Calculations on the band of the bend of OH bonded to Si (the higher in wavenumber of 2 such; one mode per cell) at the reacting site after the step Hf-O-H* + InMe3 → Hf-O-InMe2* + CH4 (earlier: HfCl4 binds at O-H and loses Cl as HCl, then H2O replaces the grafted group's Cl with OH, releasing HCl (three times)) on α-cristobalite SiO2(101) with 4.9 single silanols per nm² (1.6 nm² cell) with rev-vdW-DF2 (remark: such values missed their lab check in r2SCAN+rVV10; the product may have lower forms) yield a harmonic wavenumber of 1047 cm-1.